[r2SCAN+rVV10//rev-vdW-DF2] reaction Mo(Cp)* → Mo* + (Cp)* on Mo(110) precovered with 10.7 O per nm², 1.12 nm² cell (remark: the same calculation in rev-vdW-DF2 missed its lab check on clean surfaces' barriers; the layer rearranges into a higher form than its reference, and a lower one may exist; the layer has a lower arrangement that the search missed; the saddle has no imaginary mode on a rigid slab; DFT didn't follow the whole path): reverse activation energy relative to the separately adsorbed products = 1.72 eV
[r2SCAN+rVV10//rev-vdW-DF2] HCOOH* dissociation to CHOH* and O* on the Ru(0001) surface with 1.9 preadsorbed EtCp ligands per nm², 1.59 nm² cell (remark: the same calculation in rev-vdW-DF2 missed its lab check on clean surfaces' barriers; an adsorbed state may be short-lived): reverse activation energy relative to the separately adsorbed products = 1.36 eV
[RPBE//rev-vdW-DF2] decomposition of surface-bound H₂O to surface-bound OH and H on Ir(111) with 9.7 coadsorbed O atoms per nm², 1.03 nm² cell (remark: the layer rearranges into a higher form than its reference, and a lower one may exist; the search may have missed a lower arrangement of the layer): reverse activation energy relative to the separately adsorbed products = 0.29 eV, E_a,app (from the gas-phase reactant) = 1.55 eV, ΔE_TS relative to the clean surface (gas-phase reference for both) = 0.76 eV
[r2SCAN+rVV10//rev-vdW-DF2] the reaction NH2* → NH* + H* on Si-terminated tetragonal MoSi2(112) precovered with 16.9 Si per nm², 1.24 nm² cell (remark: the same calculation in rev-vdW-DF2 missed its lab check on clean surfaces' barriers; the surface itself rearranges; the layer rearranges into a lower form than its reference; the layer has a lower arrangement that the search missed): reverse activation energy relative to the separately adsorbed products = 2.24 eV
[r2SCAN+rVV10//rev-vdW-DF2] CO₂* dissociation to CO* + O* on O/Rh(211) with an initial coverage of 15.0 O atoms/nm², 1.07 nm² cell (remark: the same calculation in rev-vdW-DF2 missed its lab check on clean surfaces' barriers; an adsorbed state may be short-lived; the barrier may be too high, as the path starts above the reactants' lowest state; the layer rearranges into a higher form than its reference, and a lower one may exist; the search may have missed a lower arrangement of the layer; the slab's lower magnetic state isn't used): reverse activation energy relative to the separately adsorbed products = 0.59 eV
[r2SCAN+rVV10//rev-vdW-DF2] elementary reaction SiH₂Cl₂* → SiHCl₂* + H* on the Si-terminated (111) surface of C54-phase TiSi₂ at a preadsorbed Cl coverage of 10.3 nm⁻², 1.36 nm² cell (remark: the same calculation in rev-vdW-DF2 missed its lab check on clean surfaces' barriers; the surface itself rearranges; the layer rearranges into a higher form than its reference, and a lower one may exist; an adsorbed state may be short-lived; the layer rearranges into a lower form than its reference; the layer has a lower arrangement that the search missed; counts from the reactant's rearranged layer; the top may be too high, as its layer is in a higher form than the reactant's; may include a further rebuilding of the surface): reverse activation energy relative to the separately adsorbed products = 1.83 eV
[r2SCAN+rVV10//rev-vdW-DF2] the reaction Al(CH3)3* → Al(CH3)2* + CH3* on Al/Ni-terminated NiAl(110) precovered with 7.5 Cl per nm², 0.94 nm² cell (remark: the same calculation in rev-vdW-DF2 missed its lab check on clean surfaces' barriers; the layer rearranges into a higher form than its reference, and a lower one may exist): reverse activation energy relative to the separately adsorbed products = 1.32 eV
[rev-vdW-DF2] reaction N2* → 2 N* on Si-terminated CoSi2(111) precovered with 16.1 Si per nm², 1.12 nm² cell (remark: this method missed its lab check on clean surfaces' barriers; the surface itself rearranges; the products may have a lower form, or attract): reverse activation energy relative to the separately adsorbed products = 1.23 eV